Calculated properties

Ti6N2O in P-31m, no. 162 by optB86b-vdW => mean density of states in a window of roughly ±0.4 eV centred on EF 0.750 states/eV per atom
W6IrAl in Pm-3, no. 200, Sn substitutional on Al, 1 in 4 by LDA => mean density of states in a window of roughly ±0.4 eV centred on EF 0.740 states/eV per atom
WAlO4 in Cmmm, no. 65 by MN12-L => mean density of states in a window of roughly ±0.4 eV centred on EF 0.178 states/eV per atom
Ba3Nb2TiO9 in P-3m1, no. 164, neutral Ti-on-Nb antisite, 30-atom cell by HSE06 => mean density of states in a window of roughly ±0.4 eV centred on EF 0.209 states/eV per atom
NaCl-type HfC, Ag substitutional on Hf, 1 in 16 by HSE06 => mean density of states in a window of roughly ±0.4 eV centred on EF 0.143 states/eV per atom
Nb3Bi in Pm-3n, Pb substituting for Bi, 1 in 8 by r2SCAN => mean density of states in a window of roughly ±0.4 eV centred on EF 0.702 states/eV per atom
Hf6GaSb2 in P-62m, no. 189, Bi substitutional on Sb, 1 in 6 by PBEsol => mean density of states in a window of roughly ±0.4 eV centred on EF 0.395 states/eV per atom
Hf2S in P63/mmc, no. 194, Mn substitutional on Hf, 1 in 16 by optPBE-vdW => mean density of states in a window of roughly ±0.4 eV centred on EF 0.619 states/eV per atom, total magnetization of the cell 0.084 Bohr magnetons, highest spin magnetic moment among all atomic sites 0.213 Bohr magnetons
K3ScTa2O9 in P-3m1, no. 164, W substitutional on Ta, 1 in 6 by optB88-vdW => mean density of states in a window of roughly ±0.4 eV centred on EF 0.484 states/eV per atom
Ti2RhPtCu2Al2 in P-4m2, no. 115, neutral Al-on-Cu antisite (site 2 of 2), 32-atom cell by r2SCAN => mean density of states in a window of roughly ±0.4 eV centred on EF 0.467 states/eV per atom
Pt2In3 in C2/m by PBEsol => mean density of states in a window of roughly ±0.4 eV centred on EF 0.244 states/eV per atom
UO2 in Fm-3m, no. 225, neutral native O interstitial, 24-atom cell by SCAN+rVV10 (remark: doubtful) => mean density of states in a window of roughly ±0.4 eV centred on EF 1.343 states/eV per atom, spin polarization near the Fermi level 98.76 %